DFT results

| Compound | Case | Theory | Remark | Rise of the H2O (at 155.8 fs) [Å] |
|---|---|---|---|---|
| reconstructed amorphous Al2O3 with OH, plus 5.4 HF per nm² | recoil ejection of H2O from the surface, 1.136 eV recoil of H2O as a whole along the outward surface normal, no covalent bonds to the surface, O 0.96 Å below the highest atom, 1.11 nm² cell, 0 K, single trajectory | r²SCAN molecular dynamics | may be off, as the trajectory didn't conserve energy well; a learned potential made the glass | 3.52 |